{"formula": "amorphous oxide of In and Zn in the atomic ratio 1:2", "case": "In atom (bonded to 5 O; 2.75 Å from the defect) at interstitial H (charge +1; as a hydroxyl; nearest metals Zn at 2.3 Å, Zn at 2.5 Å, In at 2.7 Å, In at 2.7 Å and In at 2.7 Å)", "xc": "r²SCAN", "remark": "such values missed their lab check, which had only other elements; a learned potential made the glass; the sign means little, as η is near 1", "nuclear quadrupole interaction constant C_Q(¹¹⁵In) [MHz]": -164, "electric field gradient asymmetry parameter": 0.92}
{"formula": "Cl-doped Σ13 (31-40)[0001] symmetric tilt grain boundary in hcp Ru", "case": "most stable interstitial segregation site, A = 0.83 nm² per solute atom", "xc": "r²SCAN", "remark": "this method missed its lab check", "E_seg relative to a substitutional site in bulk Ru (negative if bound) [eV]": -1.04}
{"formula": "alpha-alumina", "case": "Ni interstitial defect, charge -1, spin 1/2, about C1 symmetry, nucleus: Al with 5 O at 1.83 to 2.07 Å and 1 Ni at 2.28 Å, 2.28 Å from the atom with the most spin", "xc": "PBEsol on HSE06 geometries", "remark": "this charge is never the stable one", "aluminum-27 nuclear quadrupole coupling eQV_zz/h [MHz]": -10.1, "integrated spin magnetization in the atom's Voronoi volume [electrons]": 0.077}
{"formula": "bond scission of adsorbed CHCCHCHCHO that gives CHCCHCHCO* and H* on platinum (111)", "xc": "RPBE//rev-vdW-DF2", "remark": "not checked against measurements", "reaction energy for separately adsorbed reactants and products [eV]": -0.81}
{"formula": "rearranged form of amorphous HfO2 with F, then modified (added HF: 1.7 per nm²)", "case": "recoil ejection of HfF5 from the surface, whole-group outward normal kick of HfF5 (shared ligands counted), surface bonds 1 Hf-O + 4 F-Hf, Hf depth 1.84 Å below the highest atom, 1.19 nm² cell at 0 K", "xc": "r2SCAN molecular dynamics", "remark": "not checked against measurements; may be off, as the trajectory didn't conserve energy well; a learned potential made the glass", "kinetic energy left in the outward centre-of-mass motion of HfF4 once free of the surface, estimated for a recoil of 10.25 eV [eV]": 0.19}
{"formula": "α-cristobalite SiO2(101) with 4.9 single silanols per nm²", "case": "band of the skeletal bend at CH bonded to two C and Hf (mixed with the skeletal bend at Hf bonded to 11 C and O; the highest in wavenumber of 3 such; 2 modes per cell) at the reacting site after the step O-H* + Hf(MeCp)2Me(OMe) → O-Hf(MeCp)2Me* + MeOH, 1.6 nm² cell", "xc": "GGA-PBEsol", "remark": "not checked against measurements; the product may have lower forms; rough, from few k-points", "in-plane IR intensity per cell (x + y) [km/mol]": 7.2}
{"formula": "reaction IrCp(CO)2* → Ir(CO)2* + (Cp)* on Ir(211) precovered with 7.7 CO per nm²", "case": "1.82 nm² of surface per periodic cell", "xc": "optB88-vdW//rev-vdW-DF2", "remark": "the same calculation in rev-vdW-DF2 missed its lab check on clean surfaces' barriers; the saddle has no imaginary mode on a rigid slab", "E_TS − E(gas-phase reactant) [eV]": -2.75}
{"formula": "beta-silicon carbide", "case": "substitutional W on the Si site, charge state +1, 1 unpaired electron, free-carrier scattering neglected, defect concentration 1 × 10²⁰ cm⁻³, T = 300 K, RTA", "xc": "r2SCAN + T-matrix and Boltzmann transport", "remark": "this method missed its lab check on dopants that give free carriers; the defect's scattering is probably a little low; leaves out scattering by the defect's spin or reorientation; the force constants are rough", "frequency at which the cumulative κ_L reaches 50% of its total [THz]": 5.4, "MFP below which phonons contribute 50% of the lattice thermal conductivity [nm]": 120}
{"formula": "GaN (gallium nitride)", "case": "substitutional Ca on the Ga site next to substitutional S on the N site, charge 0, atom: Ga with 3 N at 1.91 to 1.93 Å and 1 S at 2.23 Å, 2.2 Å from the defect", "xc": "r2SCAN ΔSCF", "remark": "such values missed their lab check, which had only other elements", "Ga 2p XPS chemical shift relative to the defect-free host [eV]": 0.37, "Ga 2p initial-state CLS vs. defect-free bulk [eV]": 0.48, "final-state term of the Ga 2p CLS (referenced to the defect-free bulk) [eV]": -0.11}
{"formula": "GaAs (gallium arsenide)", "case": "As on the Ga site next to substitutional C on the As site, charge +1, C3v symmetry, atom: the defect's C, with 1 As and 3 Ga as neighbours", "xc": "r²SCAN", "on-site force constant along the stiffest axis (all other atoms fixed) [eV/Å²]": 11.2, "self-force constant along the middle principal axis with the rest of the lattice frozen [eV/Å²]": 11.2, "lowest eigenvalue of the single-atom Hessian (all other atoms frozen) [eV/Å²]": 10.2}
{"formula": "gas-phase dissociative ionization e⁻ + BMe2(NC4H8) → BMe2⁺ + NC4H8 + 2 e⁻", "case": "ligand: pyrrolidino", "xc": "CCSD(T)//ωB97X-D3(BJ)", "remark": "not checked against measurements", "0 K thermochemical threshold energy [eV]": 11.44}
{"formula": "hydroxylated β-Ga2O3(010) (5.8 terminal OH nm⁻², 5.8 bridging OH nm⁻²)", "case": "reaction O-H* + SiH3(NiPr2) → O-SiH3* + HNiPr2 (first ligand exchange), calculated in a cell of 1.37 square nanometers", "xc": "r2SCAN+rVV10", "ZPE correction to E_ads (before reaction) [eV]": 0.01}
{"formula": "methanol adsorbed on clean TiC(100)", "case": "non-dissociative adsorption, θ = 0.82 nm⁻²", "xc": "RPBE", "remark": "the same calculation in r2SCAN+rVV10 missed its lab check", "binding energy to the surface (negative if bound) [eV]": -0.23}
{"formula": "product complex (PC) for the silylation ZrF4(g) + SiH2Cl2(g) → Zr(SiHCl2)F3(g) + HF(g)", "case": "spin-zero state", "xc": "ωB97X-D3(BJ)", "ΔS(298 K, 1 bar) relative to separated reactants [J/(mol K)]": -134.5, "q_Hirshfeld (first reactant fragment) [e]": -0.08}
{"formula": "MoP (molybdenum phosphide)", "sg": "P-6m2, #187", "case": "Mg diffusion by exchange with a vacancy, at a Mo lattice site with a paired Mo vacancy, rich limits bounded by the pure elements or by spontaneously forming vacancies, no competing compounds included", "xc": "optB86b-vdW on r2SCAN geometries", "remark": "the same calculation in r2SCAN missed its lab check; a structure wasn't relaxed in its final electronic state; a saddle isn't fully relaxed; diffusion in real samples may be far faster", "Q with thermal equilibrium vacancies (Mo-rich limit) [eV]": 5.96, "Q with thermal equilibrium vacancies (P-rich limit) [eV]": 4.59}
{"formula": "SiH2I2(ads) → SiHI2(ads) + H(ads) on Mo3Si(110) (Si termination, Br precoverage 7.4 nm⁻²)", "case": "1.35 nm² of surface per periodic cell", "xc": "r2SCAN+rVV10//rev-vdW-DF2", "remark": "the same calculation in rev-vdW-DF2 missed its lab check on clean surfaces' barriers; the layer rearranges into a higher form than its reference, and a lower one may exist; only an estimate, as no saddle converged; it binds differently on the clean surface", "transition-state energy relative to that on the clean surface, both referenced to the gas phase [eV]": 2.31}
{"formula": "CaTiO3/CaHfO3 superlattice (perovskite structure, (111) orientation)", "case": "P21/c symmetry, 3/1 cation layers per period, zero-stress geometry, a ≤ b ≤ c in pseudocubic notation, single-domain state at constant strain and 0 K", "xc": "GGA-PBEsol", "remark": "the same calculation in r2SCAN+rVV10 missed its lab check; r2SCAN+rVV10 overestimates undoped CaTiO3's permittivity", "finite-field dielectric constant along the stacking direction between ±1 MV/cm": 103, "polarization change ΔP_⊥ under 1 MV/cm applied normal to the layers [μC/cm²]": 9.01, "dielectric energy density under a field of 1 MV/cm applied normal to the layers [J/cm³]": 4.40}
{"formula": "single Al adatom on clean TaC(100)", "case": "adsorbed without reacting with the surface", "xc": "GGA-PBEsol", "remark": "the same calculation in r2SCAN+rVV10 missed its lab check", "−E_ads, relative to the free atom (positive for stable adsorption) [eV]": 3.38}
{"formula": "Al diffusion along the Σ5(310)[001] symmetric tilt GB in bcc Mo", "xc": "RPBE", "remark": "the same calculation in r2SCAN missed its lab check", "activation energy for migration of the Al interstitial or interstitialcy along [001] [eV]": 0.97, "activation energy for migration of the Al interstitial or interstitialcy along [1-30] [eV]": 0.97}
{"formula": "β-Si3N4(0001) with a NH2 coverage of 6.0 nm⁻² and a NH coverage of 6.0 nm⁻²", "case": "etch step (*N)SiF3 + HCl(g) + H2O(g) → *NH + H2O(g) + SiClF3(g) (HCl breaking the last Si-N back bond, with H2O as the proton's relay; once the site has reacted with 2 HF; the site also has a dative bond), simulation cell with a 1.50 nm² cross-section parallel to the surface", "xc": "ωB97M-V//r2SCAN+rVV10 with a CCSD(T) cluster correction", "remark": "r2SCAN+rVV10 missed its lab check on barriers; a higher saddle may lie on the way; other bonds change too; the reference surface relaxed to a lower form; the saddle covers only a later part of the step", "activation barrier relative to the adsorbed state [eV]": 1.43, "transition-state energy relative to the separated reactants [eV]": 0.06, "overall barrier height with desorption, max(E_j − E_i) for state j after state i [eV]": 1.43}
{"formula": "C(100)-(2×1):H diamond, singly H-terminated dimer atoms", "case": "etch step H(g) → H (on its neighbour C), with the surface's C-C parted (the first reaction of H• near the C-C back bond of (*C)2(*CH)CH), simulation cell with a 1.01 nm² cross-section parallel to the surface", "xc": "ωB97M-V//r2SCAN+rVV10", "remark": "not checked against measurements", "energy of adsorption before the reaction step (negative if bound) [eV]": 0.05, "reaction energy from the separated reactants to the product [eV]": 0.78}
{"formula": "gaseous Ge(dmae)2", "case": "name: bis(2-dimethylaminoethoxo)germanium", "xc": "ωB97M-V without VV10//ωB97X-D3(BJ)", "remark": "not checked against measurements", "mean electronic polarisability at zero frequency [Å^3]": 23.8}
{"formula": "amorphous oxide of In and Ga in the atomic ratio 1:2", "case": "O atom (bonded to 1 In and 2 Ga; to 3 Ga without the defect; 1.69 Å from the defect) at an O vacancy with one H 4.3 Å away (charge +1; as H on metal; the missing O was bonded to 1 In and 2 Ga; the metals nearest to the vacant site are Ga at 1.9 Å, In at 2.0 Å, Ga at 2.3 Å, In at 2.9 Å and Ga at 3.5 Å)", "xc": "LAK on r2SCAN geometries", "remark": "such values missed their lab check; a learned potential made the glass", "¹⁷O quadrupolar coupling constant C_Q [MHz]": 5.66}
{"formula": "MgO (magnesium oxide)", "case": "substitutional B on the Mg site next to substitutional B on the Mg site, q = -1, S = 1/2, approximately C_2v symmetry", "xc": "PBEsol on HSE06 geometries", "spin population summed over all B atoms [electrons]": 0.60, "spin population summed over all Mg atoms [electrons]": 0.06, "spin population summed over all O atoms [electrons]": 0.34}
{"formula": "interstitial hydrogen near the HfO2/Si(001) heterointerface", "case": "0.8 Å into the amorphous HfO2 from interface 2, the lower (001) face of Si against HfO2, bonded to 1 O at charge +1, bonded to 2 Hf at charge -1", "xc": "r²SCAN", "remark": "one site in one model; its depth differs with its charge; the same calculation in HSE06 missed its lab check", "E(+1/-1) − E_V, with E_V of Si [eV]": 0.59}
{"formula": "ZnF2(110)", "case": "ligand transfer F* + GaCl3 → Cl* + GaFCl2, which hands Cl to a top Zn atom (originally bonded to 5 F), 1.65 nm² cell", "xc": "ωB97M-V//r2SCAN+rVV10", "remark": "not checked against measurements", "energy of adsorption before the reaction step (negative if bound) [eV]": -2.04, "energy change of reaction, separated reactants to products after desorption [eV]": 0.07}
{"formula": "clean Co(0001) surface", "case": "Cl atom (in Cl2Ti; bonded to Ti, and to Co of the surface; one of 2 alike) of the adsorbed product of the step TiCl3* → TiCl2* + Cl* (earlier: TiCl4 dissociates at its bond to Cl), at a coverage of 1.19/nm²", "xc": "PBEsol ΔSCF on r2SCAN+rVV10 geometries", "remark": "not checked against measurements; the product may have lower forms", "Cl 2p3/2 BE shift (after adding the work function of the surface without adsorbates, reference: Cl attached to Ti in TiCl4 vapor) [eV]": -2.39}
{"formula": "lone Cl ad-atom on Cu(110)", "xc": "r2SCAN+rVV10", "remark": "not checked against measurements", "adatom adsorption energy, E_ads = E(slab+atom) − E(slab) − E(atom) [eV]": -3.772}
{"formula": "one H2O molecule on freestanding h-BN monolayer with a 13-atom hole formed by removing the three rings about one B, its 9 dangling-bond rim atoms each capped by one H", "xc": "HSE06-D3(BJ) on r2SCAN+rVV10 geometries", "remark": "r2SCAN+rVV10 missed its lab check on the few such cases measured; partly strain, at r2SCAN+rVV10's lattice constant; only a gas that has settled in a well meets a barrier", "transition-state energy E_TS for crossing the membrane, relative to the free gas [eV]": -0.247}
{"formula": "amorphous oxide of In and Ga in the atomic ratio 1:5", "case": "O atom (bonded to 3 Ga; 3.58 Å from the defect) at an O vacancy holding one H (charge -1; as H on metal; the missing O was bonded to 1 In and 2 Ga; nearest metals Ga at 1.7 Å, In at 1.9 Å, Ga at 2.1 Å, Ga at 3.1 Å and Ga at 3.6 Å)", "xc": "r²SCAN", "remark": "not checked against measurements; a learned potential made the glass; metals trap two of the electrons, and in HSE06 such forms are almost never as stable as charge +1; without the cell's charged background, about 0.2 eV higher per unit of positive charge; with the core hole its sign may differ", "initial-state O 1s core-level binding energy shift relative to the O average in the defect-free film [eV]": 0.54, "change in the atom's initial-state O 1s binding energy on introducing the defect [eV]": -0.09}
{"formula": "SiH2I2 surface species on the mixed Co–Si termination of CoSi(100) with cyclopentadienyl (Cp) preadsorbed at an areal density of 1.9 nm⁻²", "case": "1.56 nm² of surface per periodic cell", "xc": "RPBE//rev-vdW-DF2", "remark": "the same calculation in rev-vdW-DF2 missed its lab check on clean surfaces; it may split as it lands", "ΔE_ads (negative for stable adsorption) [eV]": -1.06}
{"formula": "bare Ge(100), with buckled dimers (p(2×2))", "case": "surface Ge atom (bonded to 3 Ge, and to Ta of the adsorbate; 0.4 Å below the adsorbate-free surface's top heavy atom) beside intact adsorbed TaCl5, coverage 0.78 per nm²", "xc": "r2SCAN+rVV10", "min. Ge-Ge bond distance [Å]": 2.45, "length of the longest germanium–germanium bond [Å]": 2.48, "germanium–tantalum bond distance to the adsorbate [Å]": 2.73}